Relaxed structures from a DFT study of B on Si's site next to Se on Si's site in Si (Fd-3m)

They can include metastable forms and reference structures, such as a clean host or a free molecule. Learned potentials proposed many of the starting structures, and made any amorphous part.

A periodic cell (BSeSi214, net moment 1 μB), relaxed in HSE06:
216
Lattice="16.3327 0 0 0 0 16.3327 0 -16.3327 0" pbc="T T T"
Si 0.677 -15.653 0.676
Si 6.116 -15.655 0.674
Si 11.569 -15.652 0.679
Si 3.399 -12.934 0.677
Si 8.846 -12.931 0.682
Si 14.29 -12.93 0.68
Si 0.677 -10.216 0.673
Si 6.124 -10.209 0.679
Si 11.57 -10.207 0.682
Si 3.401 -7.488 0.678
Si 8.848 -7.485 0.68
Si 14.294 -7.478 0.674
Si 0.679 -4.762 0.676
Si 6.126 -4.763 0.678
Si 11.572 -4.76 0.677
Si 3.4 -2.041 0.676
Si 8.854 -2.039 0.673
Si 14.292 -2.038 0.676
Si 4.761 -14.293 2.041
Si 10.208 -14.292 2.044
Si 15.651 -14.292 2.04
Si 2.039 -11.572 2.04
Si 7.485 -11.57 2.042
Si 12.931 -11.57 2.044
Si 15.651 -8.85 2.038
Si 4.763 -8.848 2.041
Si 10.209 -8.846 2.042
Si 2.039 -6.126 2.037
Si 7.487 -6.124 2.041
Si 12.932 -6.122 2.041
Si 4.764 -3.4 2.037
Si 10.21 -3.4 2.04
Si 15.65 -3.401 2.038
Si 2.039 -0.679 2.038
Si 7.489 -0.679 2.039
Si 12.93 -0.68 2.04
Si 3.397 -15.654 3.405
Si 8.854 -15.655 3.411
Si 14.288 -15.65 3.402
Si 0.677 -12.932 3.405
Si 6.124 -12.933 3.403
Si 11.571 -12.933 3.407
Si 3.402 -10.211 3.401
Si 8.848 -10.209 3.403
Si 14.294 -10.215 3.411
Si 0.681 -7.487 3.402
Si 6.126 -7.488 3.401
Si 11.572 -7.485 3.403
Si 3.406 -4.767 3.396
Si 8.849 -4.763 3.401
Si 14.293 -4.759 3.405
Si 0.678 -2.039 3.399
Si 6.125 -2.042 3.402
Si 11.57 -2.039 3.404
Si 2.041 -14.293 4.768
Si 7.486 -14.293 4.767
Si 12.932 -14.293 4.773
Si 4.763 -11.571 4.764
Si 10.209 -11.57 4.766
Si 15.649 -11.586 4.781
Si 2.039 -8.851 4.763
Si 7.487 -8.848 4.764
Si 12.932 -8.847 4.767
Si 4.765 -6.126 4.763
Si 10.21 -6.124 4.764
Si 15.649 -6.12 4.768
Si 2.043 -3.404 4.753
Si 7.49 -3.4 4.763
Si 12.931 -3.402 4.768
Si 4.759 -0.678 4.769
Si 10.224 -0.678 4.781
Si 15.651 -0.679 4.761
Si 6.123 -15.654 6.13
Si 0.654 -15.636 6.128
Si 3.4 -12.93 6.128
Si 8.85 -12.934 6.129
Si 0.679 -10.212 6.127
Si 6.126 -10.211 6.126
Si 11.572 -10.212 6.129
Si 3.406 -7.492 6.121
Si 8.849 -7.488 6.126
Si 14.293 -7.484 6.13
Si 0.7 -4.764 6.125
Si 6.131 -4.767 6.122
Si 11.569 -4.761 6.128
Si 3.402 -2.062 6.125
Si 8.851 -2.041 6.127
Si 14.274 -2.014 6.127
Si 11.596 -15.656 6.154
Si 14.295 -12.958 6.155
Si 15.58 -3.459 7.429
Si 2.097 -0.609 7.431
Si 4.759 -14.293 7.486
Si 10.215 -14.293 7.49
Si 15.631 -14.334 7.547
Si 2.037 -11.572 7.49
Si 7.487 -11.572 7.488
Si 12.932 -11.576 7.49
Si 4.765 -8.851 7.488
Si 15.65 -8.851 7.488
Si 10.21 -8.849 7.488
Si 2.043 -6.136 7.485
Si 7.49 -6.126 7.488
Si 12.931 -6.12 7.487
Si 4.775 -3.404 7.485
Si 10.211 -3.399 7.49
Si 7.49 -0.679 7.488
Si 12.973 -0.659 7.547
Si 0.68 -12.939 8.848
Si 3.4 -10.212 8.848
Si 8.854 -10.216 8.85
Si 0.678 -7.49 8.849
Si 6.125 -7.487 8.847
Si 11.57 -7.484 8.85
Si 3.402 -4.764 8.827
Si 8.851 -4.762 8.848
Si 6.129 -2.039 8.849
Si 11.578 -2.041 8.848
Si 8.852 -15.653 8.851
Si 3.4 -15.636 8.874
Si 11.593 -12.954 8.854
Si 6.123 -12.932 8.85
Si 14.291 -10.213 8.851
Si 14.275 -4.761 8.874
Si 14.416 -15.777 8.999
Se 0.575 -1.936 8.953
Si 1.98 -14.334 10.229
Si 7.487 -14.292 10.209
Si 12.967 -14.329 10.207
Si 4.746 -11.586 10.211
Si 10.222 -11.583 10.208
Si 15.649 -11.578 10.211
Si 2.039 -8.851 10.21
Si 7.489 -8.85 10.209
Si 12.93 -8.848 10.209
Si 4.759 -6.12 10.211
Si 10.224 -6.108 10.211
Si 15.651 -6.127 10.209
Si 7.49 -3.401 10.21
Si 12.973 -3.341 10.229
Si 4.766 -0.679 10.209
Si 10.217 -0.678 10.21
Si 2.098 -3.459 10.28
B 15.541 -0.569 10.319
Si 0.529 -15.777 11.444
Si 14.416 -1.89 11.444
Si 6.125 -15.65 11.572
Si 11.576 -15.648 11.573
Si 3.373 -12.958 11.565
Si 8.848 -12.93 11.57
Si 14.286 -12.937 11.574
Si 0.677 -10.213 11.569
Si 6.116 -10.215 11.566
Si 11.569 -10.209 11.57
Si 3.397 -7.484 11.567
Si 8.854 -7.478 11.566
Si 14.288 -7.486 11.572
Si 0.654 -4.761 11.585
Si 6.123 -4.759 11.567
Si 11.597 -4.734 11.565
Si 3.4 -2.014 11.586
Si 8.852 -2.038 11.569
Si 4.754 -14.293 12.928
Si 10.208 -14.291 12.93
Si 15.653 -14.329 12.893
Si 2.037 -11.576 12.929
Si 7.483 -11.57 12.929
Si 12.929 -11.569 12.931
Si 4.761 -8.847 12.928
Si 10.208 -8.845 12.929
Si 15.651 -8.848 12.93
Si 2.041 -6.12 12.929
Si 7.486 -6.122 12.928
Si 12.932 -6.115 12.928
Si 4.759 -3.402 12.929
Si 10.215 -3.399 12.928
Si 15.631 -3.341 12.887
Si 1.98 -0.659 12.887
Si 7.487 -0.68 12.93
Si 12.967 -0.681 12.893
Si 3.373 -15.656 14.264
Si 8.848 -15.652 14.291
Si 14.287 -15.648 14.284
Si 0.674 -12.954 14.267
Si 6.12 -12.933 14.289
Si 11.568 -12.929 14.292
Si 3.399 -10.212 14.288
Si 8.846 -10.207 14.29
Si 14.29 -10.209 14.291
Si 0.677 -7.484 14.29
Si 6.124 -7.486 14.288
Si 11.571 -7.482 14.289
Si 3.4 -4.761 14.291
Si 8.85 -4.76 14.288
Si 14.295 -4.734 14.263
Si 0.68 -2.041 14.282
Si 6.123 -2.039 14.29
Si 11.593 -2.035 14.267
Si 2.037 -14.293 15.645
Si 15.652 -11.583 15.638
Si 2.039 -8.849 15.65
Si 4.763 -6.124 15.65
Si 15.649 -6.108 15.636
Si 2.037 -3.399 15.649
Si 7.487 -3.4 15.65
Si 12.932 -3.399 15.645
Si 4.747 -0.678 15.636
Si 10.222 -0.681 15.638
Si 15.65 -0.678 15.644
Si 7.483 -14.292 15.652
Si 12.93 -14.291 15.652
Si 4.762 -11.57 15.651
Si 10.207 -11.568 15.653
Si 7.485 -8.846 15.651
Si 12.931 -8.845 15.652
Si 10.209 -6.123 15.651

A periodic cell (BSeSi214, charge +1), relaxed in HSE06:
216
Lattice="16.3327 0 0 0 0 16.3327 0 -16.3327 0" pbc="T T T"
Si 0.677 -15.651 0.676
Si 6.117 -15.654 0.673
Si 11.568 -15.65 0.68
Si 3.399 -12.932 0.676
Si 8.846 -12.93 0.681
Si 14.289 -12.929 0.68
Si 0.677 -10.214 0.673
Si 6.125 -10.209 0.679
Si 11.569 -10.206 0.681
Si 3.402 -7.488 0.677
Si 8.848 -7.485 0.679
Si 14.293 -7.478 0.673
Si 0.679 -4.762 0.676
Si 6.127 -4.763 0.677
Si 11.572 -4.76 0.676
Si 3.402 -2.04 0.676
Si 8.854 -2.038 0.673
Si 14.29 -2.037 0.676
Si 4.762 -14.291 2.039
Si 10.208 -14.291 2.044
Si 15.651 -14.291 2.04
Si 2.039 -11.573 2.041
Si 7.486 -11.569 2.041
Si 12.93 -11.568 2.044
Si 4.764 -8.848 2.04
Si 10.208 -8.846 2.041
Si 15.649 -8.847 2.04
Si 2.039 -6.126 2.036
Si 7.487 -6.124 2.04
Si 12.93 -6.123 2.039
Si 4.765 -3.4 2.036
Si 10.212 -3.4 2.041
Si 15.649 -3.401 2.035
Si 2.041 -0.677 2.035
Si 7.487 -0.677 2.04
Si 12.93 -0.679 2.04
Si 3.398 -15.652 3.4
Si 8.854 -15.654 3.41
Si 14.285 -15.646 3.4
Si 0.676 -12.934 3.407
Si 6.125 -12.931 3.402
Si 11.57 -12.931 3.406
Si 3.402 -10.21 3.4
Si 8.848 -10.209 3.402
Si 14.293 -10.214 3.41
Si 0.683 -7.483 3.404
Si 6.128 -7.488 3.399
Si 11.571 -7.486 3.402
Si 3.409 -4.77 3.392
Si 8.85 -4.763 3.4
Si 14.292 -4.759 3.4
Si 0.678 -2.039 3.391
Si 6.123 -2.043 3.404
Si 11.573 -2.036 3.407
Si 2.042 -3.403 4.742
Si 2.046 -14.293 4.769
Si 7.488 -14.291 4.765
Si 12.93 -14.291 4.771
Si 4.765 -11.57 4.762
Si 10.208 -11.569 4.765
Si 15.649 -11.585 4.78
Si 2.039 -8.852 4.762
Si 7.487 -8.848 4.763
Si 12.93 -8.848 4.765
Si 4.767 -6.127 4.76
Si 10.209 -6.125 4.762
Si 15.643 -6.12 4.768
Si 7.491 -3.4 4.762
Si 12.932 -3.407 4.769
Si 4.759 -0.671 4.768
Si 10.224 -0.677 4.78
Si 15.652 -0.68 4.752
Si 6.127 -15.652 6.129
Si 0.644 -15.636 6.127
Si 3.401 -12.926 6.126
Si 8.851 -12.932 6.128
Si 0.679 -10.212 6.125
Si 6.127 -10.21 6.125
Si 11.572 -10.211 6.128
Si 3.409 -7.495 6.118
Si 8.85 -7.488 6.125
Si 14.292 -7.487 6.129
Si 0.712 -4.766 6.122
Si 6.135 -4.77 6.118
Si 11.565 -4.761 6.127
Si 3.405 -2.073 6.122
Si 8.851 -2.04 6.125
Si 14.275 -2.005 6.127
Si 11.595 -15.653 6.152
Si 14.292 -12.955 6.152
Si 15.597 -3.447 7.441
Si 2.086 -0.625 7.441
Si 4.758 -14.293 7.48
Si 10.215 -14.292 7.49
Si 15.632 -14.325 7.548
Si 2.039 -11.569 7.488
Si 7.486 -11.573 7.488
Si 12.931 -11.575 7.49
Si 4.765 -8.852 7.488
Si 15.649 -8.853 7.486
Si 10.212 -8.846 7.488
Si 2.042 -6.146 7.485
Si 7.491 -6.126 7.488
Si 12.932 -6.119 7.481
Si 4.785 -3.403 7.485
Si 10.208 -3.399 7.488
Si 7.492 -0.677 7.486
Si 12.964 -0.66 7.548
Si 0.679 -12.931 8.848
Si 3.402 -10.212 8.848
Si 8.854 -10.214 8.85
Si 0.678 -7.496 8.849
Si 6.123 -7.483 8.844
Si 3.405 -4.766 8.815
Si 8.851 -4.762 8.848
Si 6.136 -2.039 8.849
Si 11.57 -2.04 8.848
Si 8.851 -15.651 8.85
Si 3.4 -15.636 8.883
Si 11.593 -12.954 8.853
Si 6.12 -12.934 8.851
Si 14.29 -10.212 8.85
Si 11.573 -7.48 8.851
Si 14.275 -4.76 8.883
Se 0.591 -1.952 8.936
Si 14.411 -15.771 8.988
Si 1.979 -14.325 10.227
Si 7.487 -14.291 10.208
Si 12.965 -14.326 10.214
Si 4.747 -11.585 10.211
Si 10.222 -11.582 10.209
Si 15.648 -11.574 10.211
Si 2.041 -8.853 10.21
Si 7.487 -8.847 10.21
Si 12.93 -8.848 10.208
Si 4.759 -6.12 10.217
Si 10.224 -6.107 10.211
Si 15.652 -6.136 10.208
Si 7.492 -3.401 10.21
Si 12.964 -3.339 10.227
Si 4.775 -0.68 10.208
Si 10.213 -0.676 10.211
Si 2.086 -3.447 10.263
B 15.539 -0.567 10.32
Si 0.539 -15.771 11.449
Si 14.411 -1.9 11.449
Si 6.127 -15.646 11.574
Si 11.572 -15.646 11.574
Si 3.375 -12.955 11.567
Si 8.847 -12.929 11.57
Si 14.286 -12.933 11.574
Si 0.677 -10.212 11.57
Si 6.117 -10.214 11.567
Si 11.568 -10.208 11.57
Si 3.398 -7.487 11.568
Si 8.854 -7.478 11.567
Si 14.285 -7.488 11.574
Si 0.644 -4.76 11.585
Si 6.127 -4.759 11.568
Si 11.595 -4.736 11.568
Si 3.4 -2.005 11.585
Si 8.851 -2.037 11.57
Si 4.756 -14.291 12.929
Si 10.206 -14.288 12.932
Si 15.646 -14.326 12.894
Si 2.037 -11.575 12.929
Si 7.483 -11.568 12.93
Si 12.928 -11.567 12.932
Si 4.762 -8.848 12.93
Si 10.208 -8.844 12.93
Si 15.651 -8.848 12.93
Si 2.046 -6.119 12.927
Si 7.488 -6.123 12.93
Si 12.93 -6.116 12.929
Si 4.758 -3.407 12.927
Si 10.214 -3.397 12.929
Si 15.632 -3.339 12.896
Si 1.979 -0.66 12.896
Si 7.487 -0.679 12.93
Si 12.965 -0.674 12.894
Si 3.375 -15.653 14.265
Si 8.847 -15.65 14.292
Si 14.285 -15.646 14.288
Si 0.674 -12.954 14.266
Si 6.121 -12.931 14.29
Si 11.567 -12.927 14.293
Si 3.399 -10.211 14.288
Si 8.846 -10.206 14.29
Si 14.289 -10.208 14.292
Si 0.676 -7.48 14.287
Si 6.125 -7.486 14.289
Si 11.57 -7.482 14.29
Si 3.4 -4.761 14.295
Si 8.851 -4.76 14.288
Si 14.292 -4.736 14.265
Si 0.679 -2.04 14.289
Si 6.12 -2.036 14.287
Si 11.593 -2.035 14.266
Si 2.037 -14.292 15.645
Si 15.651 -11.582 15.638
Si 2.039 -8.846 15.647
Si 15.649 -6.107 15.636
Si 7.486 -3.4 15.647
Si 12.931 -3.397 15.645
Si 4.747 -0.677 15.636
Si 10.222 -0.679 15.638
Si 15.648 -0.676 15.646
Si 7.483 -14.291 15.652
Si 12.928 -14.288 15.653
Si 4.762 -11.569 15.652
Si 10.206 -11.567 15.653
Si 7.486 -8.846 15.652
Si 12.93 -8.844 15.652
Si 4.765 -6.126 15.651
Si 10.208 -6.123 15.652
Si 2.039 -3.399 15.651
